{"formula": "CdSnZn2Te4", "sg": "C2/m", "case": "+2% biaxial strain in the (010) plane", "xc": "BLYP", "electronic DOS in a window of about ±0.2 eV centered on the Fermi energy [states/eV per atom]": 0.168}
{"formula": "O4PRb2Tl", "sg": "Imm2", "xc": "mBEEF", "E_form [eV atom⁻¹]": -2.20}
{"formula": "AgScSe2", "sg": "R3m", "xc": "GGA-PBEsol", "V/N [Å^3/atom]": 22.9}
{"formula": "Ag2As2CaLa", "sg": "P-3m1", "xc": "PET-OMat-S (machine-learned potential)", "isotropic shear modulus μ (Hill approximation) [GPa]": 28.94, "Young's modulus (Voigt–Reuss–Hill average) [GPa]": 74.52, "elastic stiffness constant C11 [GPa]": 119.9, "elastic stiffness constant C12 [GPa]": 55.54, "elastic stiffness constant C13 [GPa]": 38.03, "elastic stiffness constant C33 [GPa]": 61.54}
{"formula": "Ag3I4Li", "sg": "I-42m", "case": "+1% biaxial strain in the (001) plane", "xc": "HISS+SOC", "calculated bandgap [eV]": 3.19}
{"formula": "Cs3F3O3W", "sg": "R3", "xc": "HSE06 hybrid DFT", "calculated bandgap [eV]": 6.23}
{"formula": "Y6In3PN2", "sg": "C2/m", "xc": "r2SCAN meta-GGA", "V/N [Å^3/atom]": 22.8}
{"formula": "Al2CS", "sg": "P-4m2", "xc": "r2SCAN meta-GGA", "V/N [Å^3/atom]": 15.2}
{"formula": "Co2MnSn", "sg": "Fm-3m", "case": "+3% uniaxial strain along [110], other dimensions held", "xc": "GGA-PBEsol", "remark": "without LO-TO splitting", "highest phonon wavenumber at q = 0 (without LO–TO splitting) [cm^-1]": 248}
{"formula": "paramontroseite O2V", "sg": "Pnma", "case": "+2.4% biaxial strain in the (010) plane", "xc": "HSE06 hybrid DFT", "remark": "doubtful", "calculated bandgap [eV]": 1.16, "measured": "unstrained O2V (phase not stated): band gap = 0.6 eV (approximate value)"}
{"formula": "S6SeSn4Te", "sg": "P3m1", "xc": "optPBE-vdW", "E_form [eV atom⁻¹]": -0.41}
{"formula": "AlGa3Ge4Pt4", "sg": "P-43m", "case": "-1% uniaxial strain along [001]", "xc": "HSE06 hybrid DFT", "calculated bandgap [eV]": 0.00}